Formula	Functional	Remark	Result
amorphous Si50N39H11 at 2.552 g/cm³	r2SCAN+rVV10	a learned potential made the glass	harmonic vibrational heat capacity per unit mass at 100 K 0.204 J/(g K); harmonic vibrational heat capacity per unit mass at 150 K 0.367 J/(g K); harmonic vibrational heat capacity per unit mass at 200 K 0.513 J/(g K); harmonic vibrational heat capacity per unit mass at 250 K 0.638 J/(g K); harmonic vibrational heat capacity per unit mass at 300 K 0.740 J/(g K); harmonic vibrational heat capacity per unit mass at 400 K 0.889 J/(g K)
amorphous Si–O–N (38.5 at.% Si, 30.8 at.% O and 30.8 at.% N)	r2SCAN+rVV10	a learned potential made the glass	harmonic vibrational heat capacity per unit mass at 500 K 0.962 J/(g K); harmonic vibrational heat capacity per unit mass at 600 K 1.03 J/(g K)
amorphous Ge29Ga14Se40Te17	r2SCAN+rVV10	a learned potential made the glass	harmonic vibrational heat capacity per unit mass at 100 K 0.212 J/(g K); harmonic vibrational heat capacity per unit mass at 150 K 0.251 J/(g K); harmonic vibrational heat capacity per unit mass at 200 K 0.268 J/(g K); harmonic vibrational heat capacity per unit mass at 250 K 0.278 J/(g K); harmonic vibrational heat capacity per unit mass at 300 K 0.283 J/(g K); harmonic vibrational heat capacity per unit mass at 400 K 0.289 J/(g K)
amorphous FeBP (atomic ratio Fe:B:P = 61:21:18)	r²SCAN	a learned potential made the glass	harmonic vibrational heat capacity per unit mass at 100 K 0.241 J/(g K); harmonic vibrational heat capacity per unit mass at 150 K 0.351 J/(g K); harmonic vibrational heat capacity per unit mass at 200 K 0.421 J/(g K); harmonic vibrational heat capacity per unit mass at 250 K 0.467 J/(g K); harmonic vibrational heat capacity per unit mass at 300 K 0.498 J/(g K); harmonic vibrational heat capacity per unit mass at 400 K 0.534 J/(g K)
amorphous Ta92Nb8 oxide	r2SCAN+rVV10	a learned potential made the glass	harmonic vibrational heat capacity per unit mass at 500 K 0.358 J/(g K); harmonic vibrational heat capacity per unit mass at 600 K 0.371 J/(g K)
amorphous Si77C15H8 at 2.190 g/cm³	r2SCAN+rVV10	a learned potential made the glass	harmonic vibrational heat capacity per unit mass at 100 K 0.279 J/(g K); harmonic vibrational heat capacity per unit mass at 150 K 0.457 J/(g K); harmonic vibrational heat capacity per unit mass at 200 K 0.595 J/(g K); harmonic vibrational heat capacity per unit mass at 250 K 0.696 J/(g K); harmonic vibrational heat capacity per unit mass at 300 K 0.769 J/(g K); harmonic vibrational heat capacity per unit mass at 400 K 0.862 J/(g K)
amorphous Si75Y25 oxide	r2SCAN+rVV10	a learned potential made the glass	harmonic vibrational heat capacity per unit mass at 100 K 0.239 J/(g K); harmonic vibrational heat capacity per unit mass at 150 K 0.366 J/(g K); harmonic vibrational heat capacity per unit mass at 200 K 0.469 J/(g K); harmonic vibrational heat capacity per unit mass at 250 K 0.553 J/(g K); harmonic vibrational heat capacity per unit mass at 300 K 0.621 J/(g K); harmonic vibrational heat capacity per unit mass at 400 K 0.724 J/(g K)
amorphous Sn–Zn–In–O (18.5 at.% Sn, 15.8 at.% Zn, 5.1 at.% In and 60.6 at.% O)	r2SCAN+rVV10	a learned potential made the glass	harmonic vibrational heat capacity per unit mass at 500 K 0.470 J/(g K); harmonic vibrational heat capacity per unit mass at 600 K 0.485 J/(g K)
amorphous Al–B–Si–O (22.4 at.% Al, 13.8 at.% B, 3.1 at.% Si and 60.6 at.% O)	r2SCAN+rVV10	a learned potential made the glass	harmonic vibrational heat capacity per unit mass at 500 K 1.07 J/(g K); harmonic vibrational heat capacity per unit mass at 600 K 1.15 J/(g K)
amorphous Ta–Al–O (21.4 at.% Ta, 10.1 at.% Al and 68.6 at.% O)	r2SCAN+rVV10	a learned potential made the glass	harmonic vibrational heat capacity per unit mass at 500 K 0.411 J/(g K); harmonic vibrational heat capacity per unit mass at 600 K 0.428 J/(g K)
amorphous SiB:H (39 at.% Si, 45 at.% B and 16 at.% H, 1.946 g/cm3)	r2SCAN+rVV10	a learned potential made the glass	harmonic vibrational heat capacity per unit mass at 100 K 0.275 J/(g K); harmonic vibrational heat capacity per unit mass at 150 K 0.468 J/(g K); harmonic vibrational heat capacity per unit mass at 200 K 0.641 J/(g K); harmonic vibrational heat capacity per unit mass at 250 K 0.790 J/(g K); harmonic vibrational heat capacity per unit mass at 300 K 0.913 J/(g K); harmonic vibrational heat capacity per unit mass at 400 K 1.09 J/(g K)
amorphous Zr–Hf–Mg–O (16 at.% Zr, 12.8 at.% Hf, 6.8 at.% Mg and 64.4 at.% O)	r2SCAN+rVV10	a learned potential made the glass	harmonic vibrational heat capacity per unit mass at 500 K 0.451 J/(g K); harmonic vibrational heat capacity per unit mass at 600 K 0.466 J/(g K)